First-principles data

r²SCAN run on B2Mo2Ta in P4/mbm, (100) surface, 9.1 Å thick film finished: surface energy = 3.1 J/m²
r2SCAN+SOC run on CuRh3 in P-6m2, (11-20) surface, 5.3 Å thick film (remark: doubtful: it includes the strain energy of another functional's geometry) finished: surface energy = 2.4 J/m²
r²SCAN run on Au4Sn2Bi3 in C2/m, (001) surface, 8.1 Å film finished: surface energy = 0.3 J/m²
r²SCAN run on monoclinic Lu2O3, (100) surface, 4.5 Å thick film finished: surface energy = 1.5 J/m²
LDA run on Sc5In2Al in I4/mmm, (100) surface, 6.7 Å film (remark: doubtful: it includes the strain energy of another functional's geometry) finished: surface energy = 1.4 J/m²
GGA-PBEsol run on Nb2Rh5Pt5 in C2/m, (100) surface, 5.2 Å film finished: surface energy = 2.6 J/m²
r2SCAN+D3(BJ)-ATM run on AlBiO4 in Cmmm, (100) surface, 9.7 Å film finished: surface energy = 1.9 J/m²
MACE-MPA-0 (machine-learned potential) run on NiPtZn3 in C2/c, (001) surface, 4.3 Å thick film finished: surface energy = 1.0 J/m²
GGA-PBEsol run on HfO6Pb2Ru in I4/m, (100) surface, 5.6 Å thick film finished: surface energy = 1.0 J/m²
HSEsol run on ilmenite-type ZnGeO3 in R-3, (10-11) surface, 16.5 Å film (remark: doubtful: it includes the strain energy of another functional's geometry) finished: surface energy = 1.6 J/m²
HSE run on Pd4Sc5Zn in P4/mmm, (110) surface, 4.6 Å thick film (remark: doubtful: it includes the strain energy of another functional's geometry) finished: surface energy = 1.2 J/m²
r2SCAN+SOC run on BaAgSi in P63/mmc, (11-20) surface, 10.9 Å film finished: surface energy = 0.8 J/m²